First-principles data

[r2SCAN+rVV10] As2Se2S [R-3m]: As-site Vzz = -0.088 ×10²¹ V/m², EFG asymmetry (As) = 0.00, As quadrupolar coupling constant CQ (absolute value) = 0.659 MHz, position of the highest-frequency peak in the arsenic NQR spectrum = 0.330 MHz, Se-site Vzz = -4.51 ×10²¹ V/m², EFG asymmetry (Se) = 0.00
[HSE06] La2BiH2I [P-3m1, trigonal]: calculated smallest valence-to-conduction band separation at the same k-point = 1.58 eV, calculated fundamental gap including spin–orbit effects = 1.18 eV, calculated Eg^dir (with SOC) = 1.18 eV
[r2SCAN shifted to the HSE06 gap] Sr2CaCu2O4Cl2 [I4/mmm]: RI at 589 nm (polarization ⊥ c) = 2.44, real part of the refractive index for E ∥ c at 589 nm = 1.87
[r2SCAN] SrLaMgIn [P4mm, tetragonal]: imaginary part of the interband dielectric function at 3 eV = 8.1, imaginary part of the interband dielectric function at 5 eV = 3.4
[r2SCAN] Ni9PdPt2 [P4/mmm, tetragonal]: magnetic moment per atom = 0.70 Bohr magnetons per atom
[r2SCAN] Rb2PuF6 [P-3m1, trigonal]: calculated bandgap energy = 1.58 eV
[r2SCAN] Li2PuZr2Se6 [C2/m, monoclinic]: ⟨V_Bader⟩(Li) = 4.0 Å^3, ⟨V_Bader⟩(Pu) = 21.1 Å^3, ⟨V_Bader⟩(Zr) = 14.0 Å^3, ⟨V_Bader⟩(Se) = 34.1 Å^3
[r2SCAN+rVV10] RhSe6Cl3 [R-3c, rhombohedral]: nearest-neighbour bond length d(Rh–Se) = 2.49 angstrom, nearest-neighbour bond length d(Se–Cl) = 2.64 angstrom
[r2SCAN] Ti5Ni4Ru [P4/mmm, tetragonal]: product of resistivity and electron mean free path along the least favourable axis = 13.3 ×10⁻¹⁶ Ω m²
[r2SCAN] Li5In4 [P-3m1, trigonal]: In 5s PDOS at EF (states/eV/In atom) = 0.032, In 5p PDOS at EF (states/eV/In atom) = 0.28
[r2SCAN] La4MgGa3 [P4/mmm, tetragonal]: gallium 4p occupation number per atom = 2.0, centroid of the occupied Ga 4p PDOS (EF = 0) = -1.37 eV
[r2SCAN+U] InCrF6 [R-3, rhombohedral]: mean combined spin moment of each Cr atom and the polarization it induces = 3 Bohr magnetons
[r2SCAN] Sr2NiPt3Sn4 [P-4m2, tetragonal]: σ_abs/V for a small spherical nanoparticle in water at λ = 400–700 nm = 31 μm²/μm³, σ_abs/V for a small spherical nanoparticle in water at λ = 700–1350 nm = 5.5 μm²/μm³
[r2SCAN+rVV10] Sr11InSb9 [Iba2]: density-of-states mass of conduction electrons = 3.2 m_e, effective density of states in the conduction band at 300 K = 1.4e+20 cm^-3, energy difference between the first and second conduction bands = 0.00 eV, hole effective mass mh* = 0.42 m_e, density of states effective mass of holes = 0.52 m_e, VB effective density of states at 300 K = 9.4e+18 cm^-3
[r2SCAN] BaZnGaAl2 [I4mm, tetragonal]: gallium 4p occupation number per atom = 2.7, centroid of the occupied Ga 4p PDOS (EF = 0) = -2.51 eV, aluminum 3p occupation number per atom = 2.5, centroid of the occupied Al 3p PDOS (EF = 0) = -2.91 eV
[r2SCAN+rVV10] Ga2HfBr4Cl2 [C2/m, monoclinic]: Cl-site Vzz = 6.97 ×10²¹ V/m², EFG asymmetry (Cl) = 0.24, Cl quadrupolar coupling constant CQ (absolute value) = 13.8 MHz, position of the highest-frequency peak in the chlorine NQR spectrum = 6.95 MHz
[r2SCAN] Ga7Al3 [C2/m, monoclinic]: CIELAB lightness L* = 98, color coordinate a* = 0.00, CIELAB b* = 0.00, CIELAB chroma C* = 0.00
[r2SCAN+rVV10] Re2Te3S [P-1, triclinic]: mean net atomic charge of Re from Bader analysis = 0.49 e, mean net atomic charge of Te from Bader analysis = -0.11 e, mean net atomic charge of S from Bader analysis = -0.64 e
[r2SCAN+U] LuUF6 [Fm-3m, cubic]: formation energy per atom = -4.08 eV atom⁻¹
[r2SCAN+rVV10] Sr2InBiN [P4/mmm]: Sr-site Vzz = -13.9 ×10²¹ V/m², EFG asymmetry (Sr) = 0.02, Sr quadrupolar coupling constant CQ (absolute value) = 103 MHz, position of the highest-frequency peak in the strontium NQR spectrum = 17.1 MHz, In-site Vzz = -18.6 ×10²¹ V/m², EFG asymmetry (In) = 0.00
[r2SCAN shifted to the HSE06 gap] RaBi2F8 [C2/m, monoclinic]: long-wavelength index of refraction = 1.74, electronic dielectric constant = 3.04, refractive index at 589 nm = 1.77, optical birefringence (λ → ∞) = 0.016, refractive-index anisotropy at 589 nm = 0.016, Abbe number Vd = 44
[r2SCAN] Ag2NbV2S6 [P-1, triclinic]: magnetic moment per atom = 0.00 Bohr magnetons per atom
[r2SCAN+U] Ni2Pd3O8 [C2/m, monoclinic]: shear modulus = 61.8 GPa, Young's modulus of elasticity = 163 GPa, Poisson coefficient = 0.32, ρ = 6.59 g/cm3, incompressibility K = 136 GPa, universal anisotropy = 0.96
[HSE06] V4O5F7 [P1]: calculated smallest valence-to-conduction band separation at the same k-point = 2.77 eV